4H-SiC(0001), with one OH on each top Si atom, after replacing 1.0 OH per nm² by F, 0.98 nm² cell
functional: HSE06//r²SCAN+rVV10
remark: on the hexagonally stacked one of this polytype's two terraces; r2SCAN+rVV10 missed its lab check on level shifts; the starting surface has a lower form
highest occupied state of the slab's upper half relative to the vacuum level: -6.55 eV
conduction band minimum of the slab's upper half relative to vacuum: -3.03 eV

clean amorphous InGaZnO4 surface after O-to-S exchange at 1.7 sites per nm², 1.16 nm² slab cell
functional: r²SCAN+rVV10
remark: one patch of a glass that a learned potential made
highest occupied state of the slab's upper half relative to the vacuum level: -7.07 eV
conduction band minimum of the slab's upper half relative to vacuum: -5.32 eV

initially clean α-Al2O3(0001) surface after adsorption of 7.3 HF molecules per nm², 1.37 nm² slab cell
functional: HSE06//r²SCAN+rVV10
remark: a rebuilt layer, which a real surface needn't reach
highest occupied state of the slab's upper half relative to the vacuum level: -8.78 eV
conduction band minimum of the slab's upper half relative to vacuum: -1.81 eV

initially bare β-Si3N4(10-10), after replacing 2 N by 3 O at 4.5 places per nm², 1.32 nm² cell
functional: HSE06//r²SCAN+rVV10
remark: a rebuilt layer, which a real surface needn't reach; the slab may be too thin
highest occupied state of the slab's upper half relative to the vacuum level: -7.65 eV
conduction band minimum of the slab's upper half relative to vacuum: -1.35 eV

AlN(10-10) surface carrying 13.0 adsorbed fluorine atoms per nm², with no adsorbates beforehand, 0.93 nm² slab cell
functional: HSE06//r²SCAN+rVV10
remark: a rebuilt layer, which a real surface needn't reach; not fully relaxed
highest occupied state of the slab's upper half relative to the vacuum level: -6.61 eV
conduction band minimum of the slab's upper half relative to vacuum: -3.59 eV

restructured fluorinated (-111)-oriented monoclinic ZrO2 surface with F, after exchanging 3.0 × 10¹⁴ O atoms/cm² for 2 F apiece, 1.33 nm² slab cell
functional: r²SCAN+rVV10
remark: a rebuilt layer, which a real surface needn't reach
highest occupied state of the slab's upper half relative to the vacuum level: -9.24 eV
conduction band minimum of the slab's upper half relative to vacuum: -4.65 eV

initially clean GaN(10-10) with 9.1 adsorbed HCl molecules per nm², 0.99 nm² slab cell
functional: r²SCAN+rVV10
remark: a rebuilt layer, which a real surface needn't reach
highest occupied state of the slab's upper half relative to the vacuum level: -7.56 eV
conduction band minimum of the slab's upper half relative to vacuum: -4.84 eV

rearranged form of bare β-Ga2O3(010), after replacing 7.3 O per nm² by S, 1.37 nm² slab cell
functional: HSE06//r²SCAN+rVV10
remark: a rebuilt layer, which a real surface needn't reach
highest occupied state of the slab's upper half relative to the vacuum level: -6.84 eV
conduction band minimum of the slab's upper half relative to vacuum: -3.38 eV

initially bare bixbyite In2O3(111), after replacing 10.1 O per nm² by S, 1.78 nm² cell
functional: HSE06//r²SCAN+rVV10
remark: a rebuilt layer, which a real surface needn't reach
highest occupied state of the slab's upper half relative to the vacuum level: -7.07 eV
conduction band minimum of the slab's upper half relative to vacuum: -4.35 eV

(101) surface of α-cristobalite SiO2 at an initial F coverage of 4.9 nm⁻², after substitution of 2 F for each of 2.5 O atoms per nm², 1.63 nm² slab cell
functional: r²SCAN+rVV10
highest occupied state of the slab's upper half relative to the vacuum level: -9.59 eV
conduction band minimum of the slab's upper half relative to vacuum: -2.39 eV

clean monoclinic HfO2(-111) surface after O-to-S exchange at 0.8 sites per nm², 1.31 nm² slab cell
functional: r²SCAN+rVV10
highest occupied state of the slab's upper half relative to the vacuum level: -6.93 eV
conduction band minimum of the slab's upper half relative to vacuum: -2.64 eV

InP(110) surface carrying 1.4 adsorbed fluorine atoms per nm², with no adsorbates beforehand, 1.47 nm² slab cell
functional: r²SCAN+rVV10
remark: this method missed its lab check on level shifts
highest occupied state of the slab's upper half relative to the vacuum level: -5.80 eV
conduction band minimum of the slab's upper half relative to vacuum: -4.33 eV

hydroxylated rutile SnO2(110), with 4.7 terminal OH and 4.7 bridging OH per nm², after adsorbing 0.8 HCl per nm², 1.29 nm² cell
functional: HSE06//r²SCAN+rVV10
remark: sensitive to the slab's thickness
highest occupied state of the slab's upper half relative to the vacuum level: -8.35 eV
conduction band minimum of the slab's upper half relative to vacuum: -5.04 eV

Si0.5Ge0.5(100), with OH on each dimer's Si and H on its Ge, on alternate sides of the row, after replacing 0.8 OH per nm² by Cl, 1.23 nm² slab cell
functional: HSE06//r²SCAN+rVV10
remark: one random arrangement of the alloy; r2SCAN+rVV10 missed its lab check on level shifts
highest occupied state of the slab's upper half relative to the vacuum level: -5.47 eV
conduction band minimum of the slab's upper half relative to vacuum: -3.73 eV

rearranged hydroxylated hexagonal La2O3(0001) surface with OH groups, after substitution of Cl for 10.0 OH per nm², 1.20 nm² slab cell
functional: r²SCAN+rVV10
remark: a rebuilt layer, which a real surface needn't reach
highest occupied state of the slab's upper half relative to the vacuum level: -7.12 eV
conduction band minimum of the slab's upper half relative to vacuum: -2.59 eV

hydroxylated bixbyite Y2O3(111), with 3.1 bridging OH per nm², after replacing 0.5 OH per nm² by Cl, 1.94 nm² cell
functional: HSE06//r²SCAN+rVV10
highest occupied state of the slab's upper half relative to the vacuum level: -6.13 eV
conduction band minimum of the slab's upper half relative to vacuum: -1.22 eV